Relaxed structures from a DFT study of C on O's site in a stack of amorphous Al2O3 between TiN(001) electrodes with 5.2 more O per nm²

They can include metastable forms and reference structures, such as a clean host or a free molecule. Learned potentials proposed many of the starting structures, and made any amorphous part.

A periodic cell (Al68CN65O113Ti65, net moment 1 μB), relaxed in r2SCAN:
312
Lattice="10.79 0 0 0 10.79 0 0.1492 -0.0123 27.499" pbc="T T T"
Ti 6.327 5.907 0.017
N 9.303 2.173 0.141
N 0.158 4.608 0.116
Ti 2.306 5.024 0.09
N 4.318 5.458 0.106
N 8.484 6.341 0.128
Ti 10.617 6.838 0.095
Ti 8.068 8.471 0.082
N 0.968 0.534 0.153
N 5.145 1.311 0.168
N 2.664 2.974 0.162
N 6.796 3.813 0.152
N 1.832 7.153 0.244
N 5.941 7.95 0.204
N 10.117 8.833 0.194
N 3.49 9.605 0.216
N 7.625 10.45 0.151
N 8.874 4.227 2.144
N 9.708 0.095 2.208
Ti 0.979 0.527 2.243
N 3.071 0.909 2.221
Ti 5.146 1.334 2.226
N 7.217 1.739 2.207
Ti 9.298 2.135 2.223
N 0.584 2.57 2.191
Ti 2.686 2.966 2.239
N 4.731 3.393 2.236
Ti 6.777 3.787 2.228
Ti 0.168 4.602 2.206
N 2.245 5.05 2.197
N 6.388 5.888 2.174
Ti 8.456 6.308 2.205
N 10.544 6.727 2.197
N 3.901 7.544 2.232
Ti 5.928 7.972 2.236
N 8.045 8.392 2.189
N 1.413 9.23 2.231
N 5.558 10.044 2.217
Ti 7.631 10.482 2.244
Ti 4.33 5.457 2.252
Ti 1.863 7.154 2.267
Ti 10.133 8.851 2.271
Ti 3.487 9.63 2.251
Ti 9.712 0.089 4.341
N 0.997 0.496 4.34
N 5.152 1.321 4.336
N 9.299 2.155 4.326
N 2.66 2.982 4.338
N 6.807 3.813 4.339
Ti 8.884 4.235 4.33
N 0.169 4.647 4.323
Ti 2.241 5.057 4.323
Ti 6.396 5.881 4.323
N 8.468 6.306 4.324
Ti 10.54 6.72 4.31
N 5.977 7.964 4.34
Ti 8.053 8.383 4.322
Ti 1.408 9.21 4.345
N 3.487 9.621 4.346
N 7.64 10.459 4.341
Ti 3.079 0.904 4.365
Ti 7.224 1.741 4.351
Ti 0.587 2.573 4.364
Ti 4.736 3.394 4.376
N 4.319 5.47 4.359
N 1.826 7.136 4.358
Ti 3.9 7.548 4.378
N 10.128 8.802 4.36
Ti 5.564 10.039 4.354
Ti 0.989 0.468 6.444
Ti 5.162 1.301 6.432
Ti 9.316 2.132 6.437
Ti 2.656 2.978 6.437
Ti 0.165 4.672 6.425
Ti 8.495 6.337 6.429
Ti 6 7.973 6.429
Ti 3.48 9.614 6.435
Ti 7.666 10.449 6.435
N 9.721 0.077 6.474
N 3.074 0.9 6.5
N 7.235 1.733 6.485
N 0.589 2.573 6.494
N 4.737 3.392 6.503
Ti 6.82 3.816 6.459
N 8.893 4.235 6.483
N 2.238 5.058 6.491
Ti 4.313 5.477 6.475
N 6.405 5.892 6.483
N 10.535 6.727 6.461
Ti 1.789 7.139 6.464
N 3.906 7.546 6.505
N 8.06 8.389 6.504
Ti 10.127 8.802 6.47
N 1.409 9.206 6.485
N 5.571 10.033 6.48
N 1.025 0.489 8.521
N 5.151 1.308 8.502
N 9.328 2.154 8.482
N 2.666 2.959 8.512
N 6.836 3.799 8.518
N 4.333 5.478 8.531
N 8.46 6.335 8.505
N 1.797 7.119 8.495
N 6.01 7.959 8.51
N 10.11 8.81 8.548
N 3.495 9.61 8.503
N 7.658 10.461 8.537
Ti 0.615 2.553 8.65
Ti 4.685 3.313 8.648
Ti 8.928 4.221 8.641
N 0.157 4.673 8.562
Ti 3.08 0.864 8.683
Ti 7.257 1.681 8.687
Ti 2.17 5.088 8.741
Ti 6.482 5.95 8.684
Ti 3.926 7.585 8.656
Ti 5.555 10.026 8.748
Ti 8.028 8.454 8.794
Ti 1.42 9.183 8.824
Ti 9.769 0.102 8.908
Ti 10.462 6.754 8.949
O 7.255 1.926 10.488
O 4.883 3.579 10.505
O 8.688 4.141 10.55
O 2.527 5.129 10.514
O 6.308 5.595 10.494
O 3.946 7.294 10.529
O 1.611 8.99 10.533
O 5.508 9.898 10.536
O 9.901 0.189 10.62
O 3.166 0.927 10.624
O 0.6 2.614 10.582
Al 4.424 5.501 10.717
O 10.161 6.869 10.676
Al 6.803 3.788 10.789
O 7.938 8.622 10.783
Al 10.052 3.468 11.477
Al 1.988 1.918 11.572
Al 2.691 8.09 11.572
Al 4.417 0.151 11.739
Al 9.27 7.951 11.753
Al 6.878 9.62 11.922
Al 7.386 1.565 12.281
O 2.733 3.325 12.282
Al 1.986 4.959 12.281
Al 10.199 0.086 12.398
O 6.091 0.355 12.393
O 9.161 2.256 12.448
O 3.647 9.382 12.366
O 6.442 3.154 12.492
O 0.245 4.49 12.494
O 4.471 5.215 12.472
O 2.051 6.756 12.532
O 10.469 9.086 12.456
O 1.114 0.888 12.687
Al 4.555 3.294 12.688
O 8.324 10.627 12.782
O 4.156 1.463 13.011
O 6.094 8.55 13.189
O 8.671 7.688 13.415
Al 4.452 8.743 13.8
Al 10.542 8.231 13.999
O 10.133 0.572 14.242
Al 9.387 2.502 14.204
Al 4.878 5.631 14.174
O 10.815 6.474 14.299
O 1.571 8.62 14.285
O 9.023 4.249 14.369
Al 0.089 4.643 14.387
O 2.021 4.934 14.354
O 6.599 6.056 14.418
Al 2.021 6.829 14.416
O 3.896 7.154 14.38
Al 7.181 7.842 14.428
Al 1.062 1.286 14.479
O 4.51 3.881 14.511
Al 4.121 1.046 14.723
O 0.254 2.846 14.672
Al 8.565 10.78 14.732
O 7.899 1.686 14.797
O 3.927 10.046 14.937
O 2.667 1.995 14.982
O 7.498 9.54 15.235
Al 2.916 3.696 15.291
Al 7.83 5.116 15.273
Al 2.324 9.492 15.584
O 10.046 8.49 15.655
O 1.372 0.128 15.846
O 5.338 1.479 15.938
Al 6.852 2.314 16.023
Al 10.449 6.665 16.111
O 6.057 7.935 16.093
O 1.495 6.958 16.183
O 8.611 6.339 16.284
O 6.998 4.002 16.355
O 10.762 4.888 16.375
O 4.383 5.569 16.587
O 9.093 0.01 16.69
Al 6.878 9.294 16.874
O 2.467 3.748 17.061
Al 5.399 6.788 17.194
O 2.767 8.864 17.184
Al 9.731 9.14 17.224
C 9.797 1.127 17.321
Al 0.862 0.529 17.483
Al 1.017 4.55 17.686
O 3.592 0.616 17.766
Al 5.254 1.317 17.814
O 7.019 1.869 17.791
Al 1.561 7.613 17.783
O 10.394 7.338 17.92
O 8.143 8.552 17.877
O 5.798 10.223 17.945
Al 3.739 4.702 17.956
Al 8.339 6.757 18.005
O 0.47 9.629 17.958
Al 4.097 9.517 18.109
O 4.943 3.334 18.226
Al 6.769 4.087 18.23
O 6.706 5.978 18.177
O 2.057 5.861 18.436
O 4.686 7.795 18.453
Al 8.644 1.987 18.599
O 8.577 3.775 18.563
O 1.413 0.693 19.213
O 0.351 3.952 19.292
Al 3.158 0.973 19.455
O 4.185 5.474 19.606
O 9.074 6.256 19.618
O 1.389 7.897 19.633
Al 0.872 9.812 19.745
O 5.064 1.262 19.777
Al 9.468 4.535 19.847
O 3.725 9.966 19.838
Al 10.365 7.495 19.94
O 6.541 3.814 20.012
O 3.021 2.696 20.091
Al 2.627 6.373 20.115
Al 5.148 7.053 20.052
O 9.056 1.389 20.229
Al 4.873 3.074 20.166
O 9.967 9.29 20.165
Al 5.615 10.308 20.335
O 6.18 8.572 20.393
Al 1.524 3.462 20.626
O 3.635 7.541 21.058
Al 8.784 10.363 21.136
O 1.845 5.146 21.165
O 7.053 0.159 21.267
O 6.321 6.279 21.267
O 1.634 9.965 21.354
O 9.138 4.012 21.487
Al 6.537 4.535 21.6
Al 3.317 9.241 21.611
O 10.663 6.875 21.652
Al 9.645 2.178 21.762
Al 6.893 7.871 21.844
O 0.607 2.613 21.853
O 5.128 3.465 21.933
O 4.86 10.082 21.999
O 8.445 8.674 22.059
O 9.869 0.35 22.336
Al 0.948 5.75 22.542
Al 6 0.372 22.785
Al 0.653 10.471 22.766
Al 9.727 7.782 22.882
O 7.201 4.682 23.233
O 9.003 2.481 23.448
O 2.936 9.458 23.446
O 4.684 1.372 23.474
O 2.71 3.536 23.479
Al 8.991 4.389 23.492
O 0.216 8.869 23.467
O 1.597 0.935 23.585
Al 4.428 3.312 23.613
O 0.153 4.561 23.611
O 1.999 6.721 23.574
O 6.389 7.743 23.552
Al 1.209 2.724 23.661
O 9.001 6.411 23.707
O 4.654 5.286 23.827
O 7.338 10.62 23.847
Al 3.254 0.377 24.027
Al 6.234 5.974 24.05
Al 1.787 8.36 24.238
Al 8.529 1.09 24.479
Al 3.218 5.874 24.598
Al 6.958 9.042 24.684
O 4.849 3.308 25.43
O 9.718 0.253 25.479
O 0.671 2.874 25.462
O 9.182 4.529 25.514
Al 0.313 4.75 25.507
Al 8.748 6.443 25.525
O 3.771 7.305 25.523
O 7.422 1.81 25.63
O 6.908 6.006 25.649
O 8.247 8.268 25.619
O 5.659 9.713 25.628
O 3.249 0.747 25.701
O 2.12 5.087 25.711
O 10.624 6.555 25.747
O 1.558 9.1 25.756
Ti 4.885 3.356 27.146
Ti 9.858 0.094 27.237
Ti 0.745 2.507 27.297
Ti 3.988 7.536 27.281
Ti 3.236 0.901 27.413
Ti 7.327 1.709 27.359
Ti 5.651 9.988 27.373
Ti 8.965 4.136 27.493
Ti 1.56 9.249 27.478

A periodic cell (Al68CN65O113Ti65), relaxed in r2SCAN:
312
Lattice="10.79 0 0 0 10.79 0 0.1492 -0.0123 27.499" pbc="T T T"
Ti 8.8 4.162 0.049
Ti 6.295 5.933 0.006
N 9.285 2.186 0.143
N 6.773 3.83 0.15
N 0.144 4.618 0.114
Ti 2.289 5.035 0.095
N 4.292 5.493 0.066
N 8.467 6.361 0.122
Ti 10.6 6.857 0.103
Ti 8.056 8.494 0.086
N 7.599 10.467 0.146
N 0.948 0.559 0.161
N 5.128 1.327 0.162
N 2.648 2.988 0.161
N 1.808 7.176 0.237
N 5.91 7.968 0.191
N 10.092 8.851 0.198
N 3.47 9.616 0.205
N 8.852 4.244 2.145
N 9.685 0.112 2.205
Ti 0.96 0.547 2.247
N 3.052 0.925 2.216
Ti 5.125 1.349 2.221
N 7.195 1.757 2.204
Ti 9.276 2.147 2.226
N 0.564 2.587 2.19
Ti 2.67 2.983 2.236
N 4.708 3.412 2.23
Ti 6.746 3.807 2.221
Ti 0.157 4.618 2.203
N 2.225 5.068 2.194
Ti 4.306 5.479 2.24
N 6.364 5.908 2.164
Ti 8.431 6.331 2.2
N 10.523 6.744 2.196
N 3.878 7.561 2.218
Ti 5.902 7.988 2.224
N 8.021 8.411 2.187
N 1.391 9.248 2.233
Ti 3.468 9.645 2.245
N 5.535 10.06 2.21
Ti 7.605 10.497 2.241
Ti 1.841 7.174 2.266
Ti 10.111 8.869 2.274
Ti 9.69 0.106 4.337
N 0.975 0.513 4.336
N 5.129 1.339 4.328
Ti 7.199 1.759 4.35
N 9.277 2.172 4.322
N 2.639 3 4.332
N 6.783 3.832 4.333
Ti 8.861 4.254 4.318
N 0.147 4.664 4.319
Ti 2.22 5.076 4.313
N 4.297 5.488 4.349
Ti 6.372 5.899 4.313
N 8.445 6.324 4.319
Ti 10.518 6.736 4.305
N 5.954 7.981 4.329
Ti 8.028 8.399 4.321
Ti 1.387 9.227 4.341
N 3.464 9.639 4.338
N 7.617 10.476 4.333
Ti 3.058 0.92 4.359
Ti 0.567 2.593 4.363
Ti 4.713 3.413 4.373
N 1.804 7.153 4.352
Ti 3.877 7.565 4.372
N 10.105 8.819 4.357
Ti 5.541 10.056 4.354
Ti 0.966 0.484 6.436
Ti 5.133 1.322 6.421
Ti 9.299 2.151 6.428
Ti 2.631 2.996 6.429
Ti 0.141 4.691 6.419
Ti 8.476 6.354 6.422
Ti 5.975 7.984 6.42
Ti 3.453 9.631 6.425
Ti 7.648 10.463 6.423
N 9.699 0.093 6.471
N 3.051 0.917 6.492
N 7.212 1.752 6.476
N 0.566 2.592 6.49
N 4.712 3.41 6.498
Ti 6.796 3.841 6.452
N 8.87 4.253 6.476
N 2.215 5.076 6.485
Ti 4.29 5.493 6.469
N 6.382 5.91 6.474
N 10.513 6.743 6.454
Ti 1.765 7.156 6.456
N 3.883 7.563 6.497
N 8.038 8.405 6.502
Ti 10.108 8.816 6.46
N 1.386 9.222 6.481
N 5.548 10.049 6.478
N 1.003 0.506 8.507
N 5.123 1.326 8.491
N 9.303 2.17 8.473
N 2.64 2.977 8.508
N 6.809 3.824 8.515
N 4.308 5.493 8.523
N 8.442 6.351 8.502
N 1.771 7.136 8.489
N 5.985 7.977 8.503
N 10.09 8.822 8.543
N 3.472 9.626 8.498
N 7.638 10.478 8.527
Ti 7.237 1.695 8.631
Ti 0.594 2.57 8.638
Ti 4.651 3.328 8.624
Ti 8.909 4.241 8.626
N 0.134 4.692 8.562
Ti 3.907 7.606 8.635
Ti 3.052 0.878 8.665
Ti 2.141 5.108 8.718
Ti 6.458 5.971 8.667
Ti 5.533 10.048 8.695
Ti 8.008 8.465 8.757
Ti 1.395 9.196 8.812
Ti 9.748 0.118 8.874
Ti 10.436 6.773 8.96
O 7.205 1.951 10.447
O 4.844 3.594 10.511
O 8.664 4.152 10.545
O 2.497 5.145 10.501
O 6.281 5.618 10.48
O 3.924 7.308 10.517
O 1.576 9.005 10.53
O 5.503 9.945 10.521
O 9.918 0.208 10.589
O 3.12 0.935 10.615
O 0.578 2.629 10.593
Al 6.774 3.816 10.736
Al 4.397 5.52 10.696
O 10.142 6.883 10.697
O 7.915 8.603 10.788
Al 10.023 3.477 11.469
Al 2.662 8.091 11.544
Al 1.966 1.932 11.585
Al 4.396 0.165 11.698
Al 9.257 7.974 11.769
Al 6.819 9.624 11.836
Al 7.322 1.609 12.187
Al 1.926 4.972 12.237
Al 10.229 0.094 12.341
O 2.692 3.358 12.288
O 3.651 9.377 12.319
O 6.065 0.359 12.439
O 9.121 2.266 12.451
O 6.42 3.18 12.465
O 0.2 4.493 12.522
O 4.472 5.242 12.458
O 2.034 6.751 12.517
O 10.456 9.11 12.468
Al 4.529 3.33 12.617
O 8.3 10.648 12.618
O 1.067 0.915 12.717
O 4.104 1.491 12.946
O 6.137 8.599 13.229
O 8.68 7.78 13.484
Al 4.461 8.743 13.74
Al 10.531 8.312 14.052
Al 9.335 2.543 14.194
Al 4.867 5.63 14.161
O 1.58 8.624 14.222
O 10.054 0.505 14.285
O 10.806 6.529 14.329
Al 8.39 0.017 14.381
O 9.015 4.284 14.377
Al 10.864 4.664 14.42
O 1.981 4.947 14.373
O 6.591 6.075 14.438
Al 1.998 6.836 14.384
O 3.897 7.17 14.364
Al 0.996 1.242 14.529
O 4.487 3.877 14.48
Al 7.189 7.851 14.472
Al 4.058 1.039 14.642
O 0.185 2.82 14.734
O 7.86 1.691 14.794
O 2.609 1.982 14.95
O 3.948 10.043 14.864
Al 2.891 3.68 15.244
Al 7.836 5.147 15.286
O 7.577 9.706 15.365
Al 2.394 9.404 15.533
O 10.102 8.603 15.745
O 1.444 0.038 15.833
O 5.213 1.484 15.914
Al 6.732 2.307 15.96
Al 10.479 6.746 16.135
O 6.142 7.953 16.113
O 1.52 7.06 16.19
O 6.992 3.981 16.308
O 8.634 6.405 16.256
O 10.778 4.959 16.403
O 4.439 5.561 16.563
Al 6.899 9.322 16.922
O 2.475 3.747 17.014
O 2.987 8.815 17.121
Al 5.512 6.723 17.163
Al 9.908 9.261 17.373
O 10.714 1.309 17.505
Al 1.55 0.418 17.574
C 9.659 0.569 17.598
O 6.927 1.808 17.712
Al 1.046 4.543 17.683
O 3.345 0.821 17.816
Al 5.107 1.375 17.795
Al 1.619 7.692 17.803
Al 3.742 4.703 17.918
O 8.2 8.64 17.905
O 5.701 10.216 17.903
Al 8.411 6.819 17.99
O 10.413 7.403 17.954
O 0.845 9.531 18.002
O 6.817 5.932 18.124
O 4.922 3.313 18.178
Al 6.807 4.041 18.165
Al 4.225 9.256 18.213
O 8.619 3.583 18.45
O 2.156 5.832 18.407
O 4.801 7.616 18.51
Al 8.483 1.811 18.62
O 0.379 3.944 19.285
O 1.48 0.618 19.443
O 9.138 6.16 19.549
Al 3.208 0.962 19.628
Al 9.455 4.416 19.739
O 4.237 5.333 19.666
O 1.455 7.78 19.688
O 5.053 1.25 19.756
Al 0.978 9.731 19.844
O 3.781 9.895 19.816
O 6.582 3.781 19.916
Al 10.41 7.417 19.956
Al 2.674 6.316 20.13
Al 5.242 6.909 20.134
O 10.031 9.244 20.095
O 9.055 1.296 20.223
O 3.053 2.705 20.18
Al 4.878 3.197 20.17
O 6.213 8.514 20.43
Al 5.637 10.271 20.363
Al 1.526 3.448 20.639
O 3.726 7.456 21.082
Al 8.841 10.306 21.133
O 1.84 5.127 21.162
O 7.083 0.115 21.262
O 8.901 3.899 21.349
O 6.507 6.179 21.262
O 1.706 9.795 21.454
Al 6.883 4.382 21.559
O 10.64 6.835 21.668
Al 3.381 9.13 21.72
Al 9.634 2.122 21.764
Al 7.004 7.806 21.842
O 0.558 2.659 21.861
O 5.314 3.44 21.931
O 4.867 10.091 21.996
O 8.532 8.653 22.05
O 9.952 0.295 22.308
Al 0.944 5.727 22.541
Al 6.026 0.372 22.784
Al 0.708 10.382 22.844
Al 9.791 7.767 22.949
O 7.261 4.621 23.294
O 9.015 2.446 23.449
O 2.749 3.539 23.441
O 1.654 0.923 23.543
O 4.716 1.371 23.472
O 2.022 6.68 23.531
O 6.415 7.729 23.52
O 0.303 8.795 23.548
O 3.038 9.423 23.53
Al 4.49 3.32 23.575
O 10.916 4.555 23.615
Al 1.247 2.709 23.667
Al 8.995 4.343 23.683
O 8.987 6.421 23.742
O 4.679 5.294 23.817
O 7.355 10.608 23.843
Al 3.301 0.368 24.047
Al 6.278 5.943 24.011
Al 1.978 8.269 24.395
Al 8.518 1.08 24.512
Al 3.21 5.815 24.566
Al 6.947 9.029 24.677
O 4.849 3.32 25.413
O 9.719 0.255 25.487
O 0.675 2.869 25.451
O 9.182 4.525 25.537
Al 0.315 4.753 25.533
O 3.541 7.374 25.451
O 7.404 1.825 25.626
O 6.894 6.026 25.638
Al 8.737 6.468 25.553
O 8.238 8.286 25.623
O 5.637 9.705 25.602
O 3.245 0.788 25.705
O 2.115 5.066 25.704
O 10.623 6.556 25.755
O 1.524 9.204 25.767
Ti 4.871 3.372 27.129
Ti 9.838 0.113 27.253
Ti 0.729 2.513 27.303
Ti 3.926 7.561 27.257
Ti 3.222 0.924 27.42
Ti 7.305 1.725 27.362
Ti 5.63 9.995 27.356
Ti 1.524 9.282 27.486

A periodic cell (Al68CN65O113Ti65), relaxed in r2SCAN:
312
Lattice="10.79 0 0 0 10.79 0 0.1492 -0.0123 27.499" pbc="T T T"
Ti 8.797 4.156 0.035
N 9.285 2.176 0.137
N 6.777 3.818 0.138
N 0.147 4.612 0.111
Ti 2.294 5.026 0.086
N 4.296 5.482 0.06
N 8.467 6.353 0.115
Ti 10.6 6.848 0.096
Ti 8.054 8.481 0.072
N 7.6 10.454 0.143
N 0.951 0.546 0.152
N 5.133 1.316 0.159
N 2.652 2.978 0.157
N 1.813 7.166 0.228
N 5.912 7.956 0.186
N 10.095 8.841 0.189
N 3.47 9.604 0.2
N 8.852 4.235 2.137
N 9.685 0.102 2.2
Ti 0.959 0.534 2.239
N 3.053 0.915 2.212
Ti 5.129 1.339 2.212
N 7.196 1.747 2.199
Ti 9.273 2.137 2.217
N 0.564 2.577 2.181
Ti 2.672 2.975 2.229
N 4.71 3.403 2.222
Ti 6.747 3.796 2.214
Ti 0.157 4.611 2.195
N 2.227 5.059 2.186
Ti 4.307 5.471 2.234
N 6.365 5.898 2.157
Ti 8.43 6.322 2.193
N 10.524 6.735 2.189
N 3.879 7.552 2.215
Ti 5.902 7.978 2.218
N 8.021 8.401 2.179
N 1.392 9.238 2.224
Ti 3.467 9.634 2.236
N 5.535 10.05 2.205
Ti 7.606 10.486 2.233
Ti 1.844 7.165 2.258
Ti 10.112 8.86 2.265
Ti 9.688 0.095 4.332
N 0.973 0.504 4.329
N 5.128 1.329 4.321
Ti 7.197 1.748 4.346
N 9.276 2.162 4.312
N 2.638 2.991 4.325
N 6.782 3.822 4.324
Ti 8.86 4.245 4.31
N 0.146 4.656 4.309
Ti 2.218 5.068 4.307
N 4.295 5.479 4.344
Ti 6.37 5.891 4.308
N 8.444 6.315 4.31
Ti 10.516 6.728 4.296
N 1.803 7.145 4.344
N 5.953 7.972 4.324
Ti 8.026 8.389 4.311
N 10.103 8.809 4.35
Ti 1.386 9.218 4.335
N 3.463 9.63 4.331
Ti 5.539 10.046 4.347
N 7.615 10.466 4.328
Ti 3.058 0.91 4.354
Ti 0.566 2.584 4.356
Ti 4.712 3.404 4.366
Ti 3.876 7.558 4.369
Ti 0.966 0.473 6.428
Ti 5.131 1.309 6.414
Ti 9.294 2.141 6.415
Ti 2.629 2.987 6.422
Ti 6.793 3.831 6.443
Ti 0.136 4.686 6.407
Ti 8.473 6.35 6.411
N 10.509 6.735 6.444
Ti 1.759 7.152 6.447
Ti 5.976 7.981 6.415
Ti 3.453 9.624 6.418
Ti 7.641 10.447 6.417
N 9.696 0.082 6.469
N 3.048 0.908 6.489
N 7.209 1.74 6.468
N 0.563 2.583 6.48
N 4.709 3.401 6.489
N 8.867 4.244 6.465
N 2.211 5.069 6.479
Ti 4.285 5.486 6.462
N 6.379 5.903 6.467
N 3.88 7.557 6.49
N 8.035 8.396 6.493
Ti 10.101 8.803 6.455
N 1.383 9.214 6.476
N 5.545 10.041 6.474
N 1.001 0.499 8.502
N 5.119 1.315 8.485
N 9.299 2.161 8.461
N 2.634 2.97 8.501
N 6.81 3.812 8.505
N 0.126 4.687 8.545
N 4.299 5.489 8.521
N 8.437 6.346 8.491
N 1.762 7.132 8.48
N 5.984 7.974 8.501
N 10.082 8.806 8.545
N 3.467 9.623 8.496
N 7.631 10.461 8.53
Ti 7.235 1.685 8.612
Ti 0.587 2.564 8.611
Ti 4.644 3.306 8.609
Ti 8.908 4.227 8.612
Ti 6.466 5.967 8.645
Ti 3.899 7.614 8.618
Ti 3.049 0.867 8.657
Ti 2.122 5.108 8.702
Ti 5.528 10.042 8.717
Ti 9.741 0.107 8.838
Ti 8 8.458 8.794
Ti 1.388 9.185 8.809
Ti 10.419 6.759 8.965
O 7.208 1.943 10.43
O 4.841 3.58 10.483
O 8.67 4.153 10.536
O 2.467 5.16 10.493
O 6.284 5.608 10.453
O 3.916 7.321 10.501
O 1.594 9.004 10.526
O 5.472 9.941 10.545
O 9.9 0.18 10.558
O 3.128 0.958 10.635
O 0.569 2.668 10.576
Al 4.381 5.517 10.597
Al 6.77 3.804 10.702
O 10.092 6.814 10.701
O 7.888 8.563 10.827
Al 1.95 1.974 11.542
Al 10.039 3.512 11.472
Al 2.678 8.099 11.554
Al 4.358 0.184 11.753
Al 9.218 7.881 11.818
Al 6.78 9.617 11.86
Al 7.321 1.595 12.16
Al 1.962 4.995 12.249
O 2.704 3.367 12.289
O 4.459 5.277 12.347
Al 10.223 10.718 12.267
O 6.03 0.385 12.449
O 6.416 3.177 12.441
O 10.49 8.97 12.411
O 3.615 9.399 12.381
O 9.093 2.322 12.458
O 1.013 0.918 12.62
Al 4.532 3.345 12.63
O 0.242 4.482 12.579
O 2.064 6.777 12.57
O 8.274 10.659 12.584
O 4.044 1.5 13.056
O 6.084 8.615 13.269
O 8.656 7.842 13.562
Al 4.417 8.806 13.83
Al 4.982 5.745 13.935
Al 9.227 2.747 14.143
Al 10.5 8.382 14.118
O 10.123 0.081 14.195
O 1.563 8.683 14.349
Al 0.759 1.131 14.358
O 4.638 4.037 14.406
O 9.059 4.44 14.38
O 10.839 6.571 14.398
Al 2.014 6.878 14.438
O 3.948 7.173 14.4
Al 8.407 10.756 14.376
Al 0.159 4.695 14.492
O 2.045 4.959 14.469
O 6.616 6.153 14.507
Al 7.15 7.971 14.586
O 0.091 2.715 14.732
Al 4.093 1.099 14.753
O 7.999 1.662 14.811
O 3.908 10.085 14.98
Al 7.851 5.198 15.35
O 7.52 9.668 15.334
O 2.886 2.273 15.369
Al 3.234 4.046 15.481
Al 2.29 9.574 15.646
O 1.529 0.338 15.703
O 10.108 8.613 15.846
O 5.366 1.405 15.931
Al 6.875 2.226 16.018
Al 10.528 6.788 16.22
O 1.628 6.965 16.227
O 7.079 3.93 16.291
O 6.172 7.981 16.278
O 8.703 6.349 16.374
O 10.841 4.944 16.455
O 4.208 5.364 16.652
Al 2.059 1.643 16.905
Al 5.39 6.634 17.104
Al 7.141 9.495 17.096
O 2.379 3.574 17.325
O 2.741 8.967 17.26
Al 9.798 9.302 17.469
O 8.674 10.752 17.511
O 3.455 0.962 17.812
O 6.98 1.88 17.764
Al 0.981 4.533 17.832
Al 1.754 7.524 17.848
Al 5.241 1.363 17.863
Al 8.201 6.671 18.034
O 10.673 7.583 17.989
O 8.214 8.417 18.038
O 0.472 10.243 18.039
O 6.662 5.789 18.105
O 5.72 10.191 18.062
C 0.545 0.998 18.209
Al 6.944 3.737 18.191
Al 3.723 4.579 18.178
Al 4.175 9.245 18.198
O 4.947 3.264 18.267
O 8.806 3.353 18.435
O 4.605 7.539 18.45
Al 9.195 1.461 18.479
O 2.114 5.798 18.528
O 0.404 3.904 19.408
O 9.234 6.076 19.403
O 1.297 0.877 19.547
Al 3.163 0.988 19.581
Al 9.46 4.316 19.739
O 1.54 7.915 19.679
O 5.06 1.225 19.81
O 4.216 5.338 19.762
Al 0.94 9.85 19.807
O 3.67 9.941 19.768
O 6.664 3.734 19.949
Al 10.45 7.438 19.881
Al 5.227 6.888 20.095
O 10.059 9.224 20.146
O 3.1 2.709 20.225
Al 4.983 3.066 20.235
Al 2.68 6.341 20.233
O 9.19 1.187 20.254
O 6.182 8.475 20.347
Al 5.676 10.265 20.267
Al 1.569 3.418 20.74
O 3.744 7.487 21.109
Al 8.854 10.303 21.133
O 7.1 0.086 21.226
O 1.863 5.119 21.23
O 6.52 6.17 21.227
O 8.924 3.888 21.378
O 1.702 9.942 21.415
Al 6.922 4.38 21.568
O 10.641 6.821 21.602
Al 3.362 9.186 21.649
Al 9.647 2.084 21.783
Al 6.963 7.812 21.804
O 0.568 2.623 21.931
O 4.886 10.064 21.911
O 5.381 3.393 21.969
O 8.498 8.637 22.023
O 9.892 0.27 22.418
Al 0.905 5.732 22.554
Al 6.023 0.341 22.724
Al 0.693 10.396 22.846
Al 9.784 7.766 22.88
O 7.278 4.646 23.298
O 2.768 3.474 23.438
O 4.715 1.324 23.451
O 9.003 2.443 23.456
O 2.01 6.669 23.534
O 6.403 7.715 23.497
O 0.317 8.776 23.489
O 3.035 9.421 23.48
O 1.638 0.895 23.605
Al 4.507 3.28 23.584
O 0.128 4.547 23.63
Al 1.256 2.677 23.703
Al 9.005 4.324 23.673
O 9.03 6.427 23.724
O 4.675 5.268 23.813
O 7.332 10.583 23.818
Al 3.3 0.348 24.043
Al 6.266 5.939 24.003
Al 1.967 8.275 24.346
Al 8.529 1.033 24.468
Al 3.213 5.815 24.558
Al 6.938 9.013 24.655
O 4.869 3.291 25.413
O 3.57 7.364 25.44
O 9.716 0.228 25.483
O 0.674 2.863 25.465
O 9.181 4.524 25.533
Al 0.318 4.745 25.533
Al 8.747 6.468 25.527
O 7.422 1.778 25.61
O 6.896 6.027 25.627
O 8.231 8.279 25.613
O 5.636 9.681 25.602
O 3.27 0.765 25.705
O 2.123 5.054 25.695
O 1.531 9.18 25.744
O 10.629 6.548 25.756
Ti 4.878 3.358 27.129
Ti 9.839 0.099 27.243
Ti 3.931 7.551 27.241
Ti 7.313 1.711 27.339
Ti 0.727 2.503 27.314
Ti 5.632 9.985 27.348
Ti 3.224 0.913 27.416
Ti 6.449 5.914 27.49
Ti 1.528 9.269 27.466
